First-principles data

Task: estimate the HSE06 on r²SCAN geometries result for a Ga atom (bonded to 4 O; 3.04 Å from the defect) at an O vacancy (charge +2; the missing O was bonded to 3 Ga; nearest metals Ga at 2.3 Å, Ga at 2.4 Å, Ga at 2.7 Å, Ga at 3.0 Å and Ga at 3.3 Å) in amorphous Ga2O3 (remark: such values missed their lab check; a learned potential made the glass).
Answer: ⁷¹Ga NMR quadrupolar coupling parameter C_Q 30.2 MHz

Task: estimate the LAK on r²SCAN geometries result for an In atom (with a share of the trapped electrons; neighbours O at 2.17, 2.18, 2.20 and 2.25 Å; nearest metal Ga at 2.64 Å; 2.79 Å from the defect) at interstitial H (charge -1; as a hydroxyl; nearest metals Ga at 2.7 Å, In at 2.7 Å, In at 2.8 Å, In at 2.9 Å and In at 3.1 Å) in amorphous In-Ga-Zn-O (In:Ga:Zn = 2:2:1) (remark: such values missed their lab check, which had only other elements; a learned potential made the glass; metals trap two of the electrons, and in HSE06 such forms are almost never as stable as charge +1).
Answer: ¹¹⁵In quadrupolar coupling constant C_Q -297 MHz and quadrupolar asymmetry 0.82

Task: estimate the r²SCAN+rVV10//rev-vdW-DF2 result for the step from Si2H6* + Br* to SiH3SiH2* + HBr* on the C49-TiSi2(021) slab terminated by silicon (axes chosen so that b > c > a) (remark: the same calculation in rev-vdW-DF2 missed its lab check; probably too high; only an estimate, as no saddle converged).
Answer: activation barrier with respect to the separately adsorbed reactants 0.62 eV

Task: estimate the r²SCAN+rVV10 result for perovskite-type SrTiO3 with 2 In on the Ti sublattice and 1 vacancy on the O sublattice per 8 formula units (most stable of the configurations tested, unstressed, P1 space group) (remark: not checked against measurements).
Answer: ECoN(In) 5.4, largest indium shift from the ideal position 0.09 Å, average Ti–ligand bond length 1.934 Å, shortest Ti bond length 1.779 Å, ECoN(Ti) 5.5 and largest titanium shift from the ideal position 0.21 Å